Calculated properties

formula & space group & case & theory & remark & result \\
\hline
amorphous InGaZnO4 (cooled at 3 K/ps) & - & In atom (bonded to 6 O; 3.21 Å from the defect) at an O vacancy (charge +2; the missing O was bonded to 3 Ga; nearest metals Ga at 1.6 Å, Ga at 2.1 Å, Ga at 2.7 Å, Ga at 2.7 Å and In at 3.2 Å) & r2SCAN & not checked against measurements; a learned potential made the glass; includes a lasting rearrangement of the glass; without the cell's charged background, about 0.2 eV higher per unit of positive charge; with the core hole its sign may differ & In 1s BE shift (initial state only) vs. mean In BE of the defect-free film -0.17 eV; initial-state In 1s core-level shift (CLS) from the same atom's binding energy in the pristine structure 0.09 eV \\
gaseous AlMe3 & - & name: trimethylaluminium (TMA) & G0W0@ωB97X-D3(BJ)//ωB97X-D3(BJ) & not checked against measurements & ionisation energy of occupied level 2, counted from the highest, degenerate levels grouped 13.3 eV; ionisation energy of occupied level 3, counted from the highest, degenerate levels grouped 13.5 eV; ionisation energy of occupied level 4, counted from the highest, degenerate levels grouped 13.9 eV; ionisation energy of occupied level 5, counted from the highest, degenerate levels grouped 21.8 eV \\
diamond(100)-(2×1), with one H on each dimer atom & - & etch step (*C)2(*CH)CH + H2O(g) → (*C)2(*CH)C(OH) + H2(g) (H2O replacing H), 1.01 nm² cell & HSE06-D3(BJ)//r2SCAN+rVV10 & r2SCAN+rVV10 missed its lab check on barriers & barrier height ΔE‡ above the adsorbed pre-reaction complex 4.78 eV; ΔE$_{TS}$ vs. isolated reactants 4.67 eV; reverse barrier from the adsorbed products 3.83 eV; overall energy barrier (largest increase from any state to a subsequent one, including desorption) 4.78 eV \\
beta-Si3N4 & P63/m & B on Si's site next to a vacancy of N, on the N site with 3 Si neighbours at a mean 1.73 Å, net spin 1 μB at charge +1 and 0 μB at charge 0 & DD-r2SCAN & one charge is never the lowest (negative U); such values missed their lab check & ΔE$_{rel}$ at q = +1, initial geometry q = 0 1.48 eV; HR factor, q = +1, starting at the q = 0 geometry 38; accepting-mode phonon energy ħΩ for charge state +1, along the +1/0 configuration coordinate 35 meV; ΔE$_{rel}$ at q = 0, initial geometry q = +1 1.78 eV; HR factor, q = 0, starting at the q = +1 geometry 35; accepting-mode phonon energy ħΩ for charge state 0, along the +1/0 configuration coordinate 47 meV \\